{"formula": "Ba₅Ti₄Ge(BO₃)₁₀", "sg": "R3̄c", "xc": "r2SCAN+rVV10", "computed band gap [eV]": 3.0}
{"formula": "lithium borohydride", "sg": "P4₂/n", "xc": "r2SCAN meta-GGA", "volume [Å³ per atom]": 8}
{"formula": "SrBi2NiSe5", "sg": "P21/m", "xc": "r2SCAN meta-GGA", "remark": "the magnetic order is undecided", "largest atomic moment [μB]": 0.55, "magnetisation [T]": 0.00, "size of the spin polarisation at Fermi level [%]": 0.00, "lead of parallel spins over the best other order [meV per magnetic atom]": -3}
{"formula": "ordered Mg₀.₅Zn₂.₅Os", "sg": "Amm2", "xc": "r2SCAN meta-GGA", "bulk modulus [GPa]": 145}